DFT results

Compound	Space group	Case	Method	Remark	Result
Si–O bond scission in Si(CH<sub>3</sub>)<sub>3</sub>–OSiH<sub>3</sub> (low-k SiCOH cluster model) by H<sub>3</sub>PO<sub>4</sub> together with H<sub>3</sub>O⁺ in water	-	reactants plus 3 explicit H2O, preformed etchant complex conc. 1 M, direct non-adduct route	r2SCAN-D4/SMD//B3LYP-D4	this method missed its lab check	Gibbs energy of activation Δ‡G at 25 °C referenced to the separated reactants (Si–O bond making and breaking, 2 hydrogen transfers) 101.0 kJ mol⁻¹; ΔG<sub>PC</sub> relative to isolated reactants (T = 25 °C) 25.8 kJ mol⁻¹
the reaction W((CH3)3CN)2(N(CH3)2)2(g) → W(s) + 2 CH3C(CH2)CH3(g) + 4 HCN(g) + 5 H2(g)	-	-	rev-vdW-DF2	this method missed its lab check, putting depositions too far uphill	reaction energy (electronic) 9.33 eV; reaction free energy at 200 °C with each gas at 1 bar 0.96 eV; reaction free energy at 300 °C with each gas at 1 bar -0.47 eV; reaction free energy at 400 °C with each gas at 1 bar -1.91 eV
Sn(NMe2)4 adsorbed on fluorinated anatase TiO2(101), with 5.2 terminal F and 5.2 bridging F per nm²	-	coverage 0.86 per nm², reacted: its Sn on 2 F, rearranged, and in the adsorbate 1 Sn-N bond opened and 1 N-N bond formed	rev-vdW-DF2//r2SCAN+rVV10	not checked against measurements; electrons probably enter the slab's conduction band, so it's sensitive to the cell and method; other products may be lower	energy of reactive adsorption from the gas phase, negative for exothermic adsorption -1.26 eV
alpha-quartz SiO<sub>2</sub>	P3<sub>2</sub>21, #154	Zr<sub>Si</sub>-Va<sub>Si</sub> associate, spin state with total moment 1 μB for defect charge -1 and 0 μB for defect charge -2	DFT (r2SCAN)	the same atoms are lower as another defect; it has rearranged away from the named sites; such values missed their lab check	PL FWHM (0 K, electron capture, initial charge -1) 0.68 eV; PL FWHM (0 K, hole capture, initial charge -2) 0.57 eV
(Ge, Ti) co-doped monoclinic ZrO<sub>2</sub> (P21/c) with 6.25% Ge and 6.25% Ti on the cation sites	-	no applied stress, one SQS realization with cell contents Zr<sub>28</sub>Ge<sub>2</sub>Ti<sub>2</sub>O<sub>64</sub>	r2SCAN+rVV10	not checked against measurements; the polar phase is strongly distorted	total energy difference with respect to the polar Pca2_1 polymorph -22.9 meV per formula unit
a-In–Ga–Zn–O with cation ratio In:Ga:Zn = 1:2:1	-	Zn atom (bonded to 3 O and 1 H; to 4 O without the defect; 1.91 Å from the defect) at an O vacancy holding one H (charge -1; as H on metal; the missing O was bonded to 1 In, 1 Ga and 1 Zn; nearest metals In at 1.6 Å, Zn at 1.9 Å, Ga at 2.1 Å, Ga at 3.1 Å and Ga at 3.3 Å)	LAK on r2SCAN geometries	such values missed their lab check; a learned potential made the glass; it may ionize in a larger cell; metals trap two of the electrons, and in HSE06 such forms are almost never as stable as charge +1; includes a lasting rearrangement of the glass	⁶⁷Zn quadrupolar coupling constant C_Q 14.8 MHz
V_O with 2 N substituting for 2 adjacent O, near the amorphous Al<sub>2</sub>O<sub>3</sub>/amorphous InGaZnO<sub>4</sub> interface	-	0.2 Å deep in a-InGaZnO<sub>4</sub>, measured from interface 1	hybrid DFT (HSE06)	one site in one model; one charge is only metastable; involves a charge at which two N have bonded as N2 or its anion; the defect moves or rebonds away from this site; includes a wider rearrangement of the stack; an unsure charge correction; this method missed its lab check	Fermi level above the amorphous InGaZnO<sub>4</sub> VBM at which charge states +3 and +2 have equal formation energy 3.01 eV; Fermi level above the amorphous InGaZnO<sub>4</sub> VBM at which charge states +3 and 0 have equal formation energy 2.69 eV; Fermi level above the amorphous InGaZnO<sub>4</sub> VBM at which charge states +2 and +1 have equal formation energy 3.22 eV
V_Ga near the interface of Si<sub>3</sub>N<sub>4</sub> on polar Al<sub>0.25</sub>Ga<sub>0.75</sub>N surfaces	-	depth 3.2 Å into Al<sub>0.25</sub>Ga<sub>0.75</sub>N from interface 1 (metal-face Al<sub>0.25</sub>Ga<sub>0.75</sub>N(0001)/Si<sub>3</sub>N<sub>4</sub> interface), bonded to 4 N	DFT (r2SCAN)	one site in one model; one charge is only metastable; a broken-symmetry spin state; the same calculation in HSE06 missed its lab check	E<sub>t</sub> − E<sub>v</sub> (+1/0), Al<sub>0.25</sub>Ga<sub>0.75</sub>N -0.17 eV
C	Fd-3m, #227	Tc<sub>C</sub>, spin state with total moment 2 μB for defect charge +1 and 1 μB for defect charge 0	hybrid DFT (HSE06)	-	offset ΔQ of the potential energy curve minima for charge states +1 and 0 0.19 amu^½ Å; largest atomic displacement between the +1 and 0 charge states 0.01 Å
rupture of the Si–N linkage upon H<sub>2</sub>PO<sub>4</sub>⁻ attack on Si(NH<sub>2</sub>)F<sub>2</sub>–NHSiH<sub>3</sub> (a molecular model of silicon nitride) in aqueous media	-	associative pathway, 3 additional explicit waters, etchant concentration 1 mol/L	PBE0-D3(BJ)/SMD//B3LYP-D4	this method missed its lab check	Gibbs free energy change for forming the third intermediate (adduct) from the isolated reactants at 25 °C -16.6 kJ mol⁻¹; ΔG<sub>TS4</sub> relative to the sum of the isolated reactants (transfer of 2 H, T = 25 °C) -17.8 kJ mol⁻¹; Gibbs free energy change from the separated reactants to the fourth intermediate (an adduct) at 25 °C -53.8 kJ mol⁻¹; free energy of TS5 (Si-N bond breaking) at 25 °C with respect to the separated reactants -21.5 kJ mol⁻¹; ΔG<sub>PC</sub> relative to isolated reactants (T = 25 °C) -55.9 kJ mol⁻¹
aminated monoclinic HfO2(001), with 3.8 bridging NH2 and 3.8 bridging OH per nm², after adding 3.8 HF per nm²	-	one impact of a neutral 25 eV Ar atom, θ<sub>i</sub> = 0°, b = 0.12 Å from F at +0.3 Å and 1.94 Å from Hf at −0.8 Å relative to the top, T<sub>slab</sub> = 0 K, at max force on the projectile	r2SCAN+rVV10 on r2SCAN geometries	not checked against measurements; one trajectory, not a mean	relative potential energy (reference: substrate at rest, projectile far from the surface) 9.02 eV
tetragonal SrTiO3	I4/mcm	Pd on Ti's site, charge -2, spin 1, about Ci symmetry, nucleus: Ti with 6 O at 1.80 to 2.02 Å, 3.9 Å from the atom with the most spin, mean of 4 alike	PBEsol on HSE06 geometries	some of the distortion may be the host's own	N↑ − N↓ in the atom's Voronoi cell 0.030 electrons